Calculated properties

When V3Ti2HfN6 (C2/m, monoclinic) (uniaxially strained by -1% along [001]) is calculated with GFN1-xTB (tight binding) (remark: doubtful: it relaxed to a cell whose proportions differ from the given one's by over 8%), the energy relative to the unstrained structure is 0.526 meV per atom and the axial stress under uniaxial loading (tensile positive) is -2.706 GPa. We ran SevenNet-l3i5 (machine-learned potential) on GaAlSc2O6 (R3, rhombohedral) (ε_biax = -1.2% in the (0001) plane) and found that its energy relative to the unstrained structure is 3.841 meV per atom and its average of the two in-plane principal stresses (tension taken as positive) is -4.926 GPa. When ZrNb5N6 (R32) (+4.5% biaxial strain in the (10-10) plane) is calculated with PET-MAD-S 1.6 (machine-learned potential), the energy relative to the unstrained structure is 74.39 meV per atom and the average of the two in-plane principal stresses (tension taken as positive) is 24.28 GPa. When Cu3BaO4 (Cmmm, orthorhombic) (under +2.4% shear between [100] and [001]) is calculated with SevenNet-l3i5 (machine-learned potential), the energy relative to the unstrained structure is 0.553 meV per atom and the shear stress is 0.474 GPa.